* Al(CH3)2Cl* + CoCl2* -> Al(CH3)2Cl2* + CoCl* on Al/Co-terminated CoAl (110): harmonic transition-state theory on optB88-vdW//rev-vdW-DF2 (remark: the same calculation in rev-vdW-DF2 missed its lab check on barriers; a bond is so stretched that an adsorbate may be little more than its pieces; a pose with a barely broken bond is lower; the program warned about an electronic state; close to its periodic image, so may depend on the cell's size; only an estimate, as no saddle converged) lg(k_rev/s⁻¹) at 300 °C, site-normalised, unit coverages 4.8
* decomposition of adsorbed Si2H6 to adsorbed SiH3SiH2 and adsorbed H on silicon-terminated CoSi2(111) with 16.1 preadsorbed silicon atoms per square nanometer, cell cross-section 1.12 nm^2: harmonic transition-state theory on RPBE//rev-vdW-DF2 lg(k_rev/s⁻¹) at 300 °C, site-normalised, unit coverages 0.3, reactive sticking coefficient at 300 °C (log10) -10.3